Computed values

At the CHGNet 0.3.0 (machine-learned potential) level, Li$_2$HfWO$_6$ in C2 (uniaxial [001] strain of -1.6%) shows an elastic strain energy of 0.747 meV per atom and an axial stress under uniaxial loading (tensile positive) of -1.179 GPa.
At the PBE level, Ta5Ni in Cmmm (at 7.5 GPa) shows a DOS within ~0.2 eV of E$_F$ of 0.876 states/eV per atom.
At the PBEsol level, SrCd in Pm-3m shows a DOS within ~0.2 eV of E$_F$ of 0.682 states/eV per atom and an avg. Fermi velocity v$_F$ of 5.799 10⁵ m/s.
According to PBEsol, orthorhombic ZnSnN$_2$ in Pna2$_1$ has a formation enthalpy of -0.1 eV per atom.